With LDA, we obtain for Ga5Al3N3SbAs4 (P3m1) (remark: doubtful: the cell and its end members may not have kept one structure) a mixing enthalpy with respect to P3m1 Ga5Al3N3As5 and P3m1 Ga5Al3N3Sb5 of 13.77 meV/atom.